Simulation summary

ωB97X-D3(BJ) run on gaseous Sc(NCO)3⁻, doublet, anion of: tris(isocyanato)scandium finished: Sc-N distance (center to ligand) = 2.103 Å, N-Sc-N angle = 120 degrees
B3LYP-D4/C-PCM run on the first transition state in the aqueous cleavage of the Sc-N bond of Sc(OH)2(H2O)-NHSc(OH)2(H2O) (a cluster model of ScN) by HF, 3 further explicit waters, etchant at 1 mol/L, a path on which the metal first binds the new group; at this point: Sc-F forms finished: Sc-N distance (bond to the leaving group) = 2.203 Å, magnitude of the imaginary frequency = 93 cm-1, Sc-F distance (forming bond) = 3.136 Å, angle between the forming bond and the bond to the leaving group = 80 degrees
PBE0-D3(BJ) run on gaseous Sc(NEtMe)3 finished: Sc-N distance (centre to ligand) = 2.017 Å, intrinsic atomic orbital charge on the central Sc = 1.29 e, Bader charge on the central Sc = 1.97 e
B3LYP-D4/C-PCM run on intermediate in the aqueous cleavage of the Sc-N bond of Sc(OH)2(H2O)-NHSc(OH)2(H2O) (a cluster model of ScN) by HF with H3O⁺, 3 further explicit waters, etchant at 1 mol/L, its parts already together, a path on which the metal first binds the new group; at this point: with the bond whole and a new group other than water on the metal finished: Sc-N distance (bond to the leaving group) = 2.165 Å, Sc-F distance (new bond) = 1.919 Å, angle between the new bond and the bond to the leaving group = 101 degrees